Simulation summary

r²SCAN+U gives Sr2MnO2Cl2 (I4/mmm) a maximum local magnetic moment of 4.05 μ_B, a spontaneous magnetization of 0.00 T and a magnetic energy difference ΔE = E_other − EFM (lowest-energy other order) of -51 meV per magnetic atom. r²SCAN predicts that Ce1 In1 Mg7 Ni1 (No. 71) has a maximum local magnetic moment of 0.90 μ_B, a spontaneous magnetization of 0.05 T and an absolute DOS spin polarization at EF of 19 %. r²SCAN+U+rVV10 predicts that BaCrO2 (Cmcm) has a maximum local magnetic moment of 2.86 μ_B, a spontaneous magnetization of 0.00 T and a magnetic energy difference ΔE = E_other − EFM (lowest-energy other order) of -132 meV per magnetic atom. r²SCAN+U predicts that K2 Mn1 O4 Ru1 (No. 10) (remark: the magnetic order is undecided) has a maximum local magnetic moment of 4.11 μ_B, a spontaneous magnetization of 0.00 T and a magnetic energy difference ΔE = E_other − EFM (lowest-energy other order) of -107 meV per magnetic atom. r²SCAN gives As2 K2 Ni1 (No. 63) a maximum local magnetic moment of 0.14 μ_B, a spontaneous magnetization of 0.04 T, an absolute DOS spin polarization at EF of 49 % and a magnetic energy difference ΔE = E_other − EFM (lowest-energy other order) of 7.1 meV per magnetic atom. r²SCAN gives Cu1 Ga1 O3 (No. 148) a maximum local magnetic moment of 1.01 μ_B, a spontaneous magnetization of 0.00 T and a magnetic energy difference ΔE = E_other − EFM (lowest-energy other order) of -8.6 meV per magnetic atom. r²SCAN+U predicts that Cs3 Ni1 O6 (No. 2) (remark: the magnetic order is undecided) has a maximum local magnetic moment of 0.78 μ_B and a magnetic energy difference ΔE = E_other − EFM (lowest-energy other order) of -3 meV per magnetic atom. r²SCAN gives Cs5 Fe2 P4 (No. 5) a maximum local magnetic moment of 2.66 μ_B, a spontaneous magnetization of 0.00 T and a magnetic energy difference ΔE = E_other − EFM (lowest-energy other order) of -227.6 meV per magnetic atom.